Calculated properties

When AgGa(SeO4)2 in C2/m, #12 is calculated with HSE06, the magnetic moment is 0.00 μB per atom.

When Ta2Ga in I4/mcm, #140 is calculated with r²SCAN, the magnetic moment is 0.00 μB per atom.

We ran r2SCAN+rVV10 on Sc2TlP in R-3m and found that its calculated band gap is 0.00 eV.

We ran r²SCAN on Sr4Os6O19 in I23, #197 and found that its calculated band gap is 0.26 eV.